DFT results

Formula & Space group & Method & Average volume per atom [Å³/atom] \\
\hline
NaTaS3 & Pm-3m & LDA & 21.4 \\